{"compound": "non-crystalline Al2O3 with 7.2 surface OH groups per square nanometer", "system": "reaction [C2H5S2]* + MoO2Cl2 → Cl* + [C2H5S2]MoO2Cl at a full inhibitor layer of 1,2-ethanedithiol (bound by ethanedithiol + OH* → C2H5S2* + H2O; 2.7 per nm²), at a gas pressure of 10 Pa, in a 1.11 nm² simulation cell", "method": "transition-state theory on HSE06-D3(BJ)//r2SCAN+rVV10", "remark": "not checked against measurements; an unconfirmed saddle; one patch of a glass that a learned potential made; the slab has a lower form; with estimated vibrations", "Arrhenius activation energy of the reaction from the adsorbed state (400 °C) [eV]": 0.58, "log10 of the rate constant of the reaction from the adsorbed state in s⁻¹ (400 °C)": 8.9, "log10 of the reaction probability per collision (400 °C)": -0.6}
{"compound": "non-crystalline SiO2 with 4.1 surface OH groups per square nanometer", "system": "reaction [C5H13O2Si]* + Ru(tmm)(CO)3 → [C5H13O2Si]Ru(tmm)(CO)2* + CO (Ru(tmm)(CO)3 = tricarbonyl(trimethylenemethane)ruthenium) at a full inhibitor layer of trimethoxy(propyl)silane (bound by Si(nPr)(OMe)3 + H* → SiC5H13O2* + CH4O; 2.8 per nm²), at a gas pressure of 10 Pa, in a 1.45 nm² simulation cell", "method": "transition-state theory on r2SCAN+rVV10", "remark": "not checked against measurements; an unconfirmed saddle; one patch of a glass that a learned potential made; the slab has a lower form; with estimated vibrations", "Arrhenius activation energy of the reaction from the adsorbed state (250 °C) [eV]": 1.67, "log10 of the prefactor of the reaction from the adsorbed state in s⁻¹ (250 °C)": 11.9, "log10 of the rate constant of the reaction from the adsorbed state in s⁻¹ (250 °C)": -4.2, "log10 of the reverse rate constant in s⁻¹ (250 °C)": 9.2, "log10 of the reaction probability per collision (250 °C)": -18.5}
{"compound": "bare TiN(100)", "system": "reaction Mo(MeCp)(CO)2(NO) → O* + C8H7MoNO2* (Mo(MeCp)(CO)2(NO) = dicarbonyl(methylcyclopentadienyl)(nitrosyl)molybdenum) at a full inhibitor layer of acetylacetone (enol) (bound by Hacac → C5H7O2* + ½ H2; 3.4 per nm²), less one molecule per cell,, 1.78 nm² cell, gas at 10 Pa", "method": "transition-state theory on r2SCAN+rVV10", "remark": "not checked against measurements; from a constrained structure, not a true saddle; the rate leaves out the wait in a deeper state, so may be far too fast; the top may be a constrained point on the way into the layer; with estimated vibrations", "Arrhenius activation energy of the reaction from the adsorbed state (250 °C) [eV]": 0.43, "log10 of the prefactor of the reaction from the adsorbed state in s⁻¹ (250 °C)": 11.1, "log10 of the rate constant of the reaction from the adsorbed state in s⁻¹ (250 °C)": 7.0, "log10 of the reverse rate constant in s⁻¹ (250 °C)": -17.3, "log10 of the reaction probability per collision (250 °C)": -6.3}
{"compound": "clean Ru(0001) surface", "system": "reaction PhCOOH → C7H5O2* + H* (by O-H scission; PhCOOH = benzoic acid), at a gas pressure of 10 Pa, in a 1.01 nm² simulation cell", "method": "transition-state theory on rev-vdW-DF2//r2SCAN+rVV10", "remark": "this method missed its lab check on sticking probabilities", "Arrhenius activation energy of the reaction from the adsorbed state (250 °C) [eV]": 0.30, "log10 of the rate constant of the reaction from the adsorbed state in s⁻¹ (250 °C)": 10.0, "log10 of the reverse rate constant in s⁻¹ (250 °C)": 2.8, "log10 of the reaction probability per collision (250 °C)": 0.0}